{"compound": "Mg11Mo12O48", "space_group": "P-1", "method": "r2SCAN+U", "formation energy [eV/atom]": -2.28}
{"compound": "K3GaV2O8", "space_group": "C2", "method": "r²SCAN", "magnetic moment [μB/atom]": 0.00}
{"compound": "Cs2RbAl2AsSe3", "space_group": "P212121", "method": "r2SCAN+rVV10", "volume [Å³/atom]": 33.4}
{"compound": "RhPdInBi", "space_group": "Cmcm", "method": "a learned potential, on a structure that the potential relaxed and DFT didn't", "volume by a learned potential, on a structure that it relaxed and DFT didn't [Å³ per atom]": 18.55, "formation energy by a learned potential, on a structure that it relaxed and DFT didn't [eV per atom]": -0.358, "energy above rivals by a learned potential, on a structure that it relaxed and DFT didn't [meV per atom]": 83}